{"compound": "single Ta atom adsorbed on Nb(110)", "method": "r2SCAN+rVV10", "shortest interatomic distance to Nb at the top of the lowest hopping barrier [Å]": 2.48, "z_TS − z_top(clean) for the lowest-barrier hop [Å]": 1.85, "net atomic charge from Bader analysis at the saddle of the easiest hop [e]": -0.18, "absolute Hirshfeld spin moment of the adatom at the saddle point of the easiest hop [μB]": 0.88}